## Zn7S5SeTe in R3m, +1.5% uniaxial strain along [0001]
GGA-PBEsol results
strain-induced change in total energy: 1.563 meV atom⁻¹
uniaxial stress σ (positive in tension): 1.698 GPa

## InN in P42/mnm, -1% biaxial strain in the (001) plane
PET-OMat-S (machine-learned potential) results
strain-induced change in total energy: 1.804 meV atom⁻¹
mean in-plane stress (negative in compression): -1.690 GPa

## Ce2Cl5O2 in #65, (010)-plane biaxial strain: -1.5%
r2SCAN+D3(BJ)-ATM results
strain-induced change in total energy: 5.219 meV atom⁻¹
mean in-plane stress (negative in compression): -2.327 GPa

## AlCoU in #189, (0001)-plane biaxial strain: +1.5%
PET-OMat-S (machine-learned potential) results
strain-induced change in total energy: 2.936 meV atom⁻¹
mean in-plane stress (negative in compression): 1.828 GPa

## Ni3PdPt4 in #139, (110)-plane biaxial strain: +1.5%
r²SCAN results
remark: doubtful
strain-induced change in total energy: 7.542 meV atom⁻¹
mean in-plane stress (negative in compression): 5.677 GPa

## BiO6Ru2 in #162, (0001)-plane biaxial strain: +2%
GGA-PBEsol results
strain-induced change in total energy: 6.449 meV atom⁻¹
mean in-plane stress (negative in compression): 4.367 GPa

## Ge4Si7Sn in #156, (0001)-plane biaxial strain: +1.5%
GFN1-xTB (tight binding) results
strain-induced change in total energy: 4.885 meV atom⁻¹
mean in-plane stress (negative in compression): 2.193 GPa

## Ca2MnO6Sb in #12, +1.2% shear, axes [001] and [010]
PET-OMat-S+D3(BJ) (machine-learned potential) results
remark: not the ground state
strain-induced change in total energy: 0.407 meV atom⁻¹
shear stress: 0.906 GPa

## Na2O6SeZr in #148, (0001)-plane biaxial strain: +1%
r²SCAN results
strain-induced change in total energy: 2.054 meV atom⁻¹
mean in-plane stress (negative in compression): 3.168 GPa

## Hg2MgS3 in #9, +2.4% [010] uniaxial strain
GGA-PBEsol results
strain-induced change in total energy: 1.998 meV atom⁻¹
uniaxial stress σ (positive in tension): 1.120 GPa

## AlGaSe2 in #140, (001)-plane biaxial strain: +0.5%
PET-MAD-S 1.6 (machine-learned potential) results
strain-induced change in total energy: 0.213 meV atom⁻¹
mean in-plane stress (negative in compression): 0.282 GPa

## SnSi3O8 in Immm, -1.5% uniaxial strain along [100]
rigid-ion Morse (force field) results
strain-induced change in total energy: 2.686 meV atom⁻¹
uniaxial stress σ (positive in tension): -6.329 GPa

## Al5CoNiTi4 in #6, (010)-plane biaxial strain: -2%
CHGNet 0.3.0 (machine-learned potential) results
strain-induced change in total energy: 4.594 meV atom⁻¹
mean in-plane stress (negative in compression): -2.221 GPa

## cubic O3SnSr in #221, (111)-plane biaxial strain: -1.5%
BLYP+D3(BJ) results
strain-induced change in total energy: 5.483 meV atom⁻¹
mean in-plane stress (negative in compression): -4.220 GPa

## AgBiCuF8 in #8, -1.5% [100] uniaxial strain
SevenNet-l3i5 (machine-learned potential) results
strain-induced change in total energy: 0.214 meV atom⁻¹
uniaxial stress σ (positive in tension): -0.296 GPa

## MgNdOP in #166, (11-20)-plane biaxial strain: -0.8%
PET-OMat-S (machine-learned potential) results
strain-induced change in total energy: 1.092 meV atom⁻¹
mean in-plane stress (negative in compression): -1.174 GPa

## Cs2H6Si in #225, -2% [001] uniaxial strain
MS2 results
strain-induced change in total energy: 0.713 meV atom⁻¹
uniaxial stress σ (positive in tension): -0.443 GPa

## Co4Hf3V in #123, (001)-plane biaxial strain: -2%
SevenNet-l3i5 (machine-learned potential) results
strain-induced change in total energy: 3.363 meV atom⁻¹
mean in-plane stress (negative in compression): -1.564 GPa

## CNS2Y4 in #10, ε_biax = +1.6% in the (001) plane, all other strains zero
PET-MAD-S 1.6 (machine-learned potential) results
strain-induced change in total energy: 7.282 meV atom⁻¹
mean in-plane stress (negative in compression): 3.835 GPa

## Ba5O14SrTi4 in #38, under uniaxial strain of +1% in the [001] direction, other dimensions fixed
GGA-PBEsol results
strain-induced change in total energy: 0.759 meV atom⁻¹
uniaxial stress σ (positive in tension): 1.906 GPa

## In3Pd2 in #164, (10-10)-plane biaxial strain: -3%
PET-OMAD-S (machine-learned potential) results
strain-induced change in total energy: 18.80 meV atom⁻¹
mean in-plane stress (negative in compression): -5.294 GPa

## BaSb2Zn in #129, (001)-plane biaxial strain: +2.4%
PET-OMAD-S (machine-learned potential) results
strain-induced change in total energy: 7.340 meV atom⁻¹
mean in-plane stress (negative in compression): 1.738 GPa

## Co2NZr8 in #12, -2.4% [010] uniaxial strain
SevenNet-0 (machine-learned potential) results
strain-induced change in total energy: 2.439 meV atom⁻¹
uniaxial stress σ (positive in tension): -1.746 GPa

## BrCl2Li2Rb in #71, -0.8% [010] uniaxial strain
r²SCAN results
strain-induced change in total energy: 0.118 meV atom⁻¹
uniaxial stress σ (positive in tension): -0.191 GPa

## Al2CuIS3 in #8, under uniaxial strain of +4.5% in the [100] direction, other dimensions fixed
GGA-PBEsol results
strain-induced change in total energy: 11.30 meV atom⁻¹
uniaxial stress σ (positive in tension): 3.562 GPa

## IrRe3 in #221, (001)-plane biaxial strain: -2%
PET-OMat-S (machine-learned potential) results
strain-induced change in total energy: 18.26 meV atom⁻¹
mean in-plane stress (negative in compression): -10.43 GPa

## Ca2Rh3Ti in #166, ε_biax = +3.6% in the (11-20) plane, all other strains zero
PET-MAD-S 1.6 (machine-learned potential) results
strain-induced change in total energy: 35.52 meV atom⁻¹
mean in-plane stress (negative in compression): 8.054 GPa

## Co8NbTaW2 in #156, -3% [1-100] uniaxial strain
PET-OMat-S (machine-learned potential) results
strain-induced change in total energy: 11.39 meV atom⁻¹
uniaxial stress σ (positive in tension): -10.09 GPa

## As2BiTe3 in #164, +2.4% shear, axes [1-100] and [0001]
r2SCAN+D3(BJ) results
strain-induced change in total energy: 1.687 meV atom⁻¹
shear stress: 0.791 GPa

## CoFeSi in #156, (11-20)-plane biaxial strain: +2%
GGA-PBEsol results
remark: doubtful
strain-induced change in total energy: 10.06 meV atom⁻¹

## PbPd2Sc2 in #127, (110)-plane biaxial strain: -1.5%
GGA-PBEsol results
strain-induced change in total energy: 4.202 meV atom⁻¹
mean in-plane stress (negative in compression): -2.496 GPa

## Cd3S3TeZn in #156, -1% [11-20] uniaxial strain
Stillinger-Weber (force field) results
strain-induced change in total energy: 0.773 meV atom⁻¹
uniaxial stress σ (positive in tension): -0.989 GPa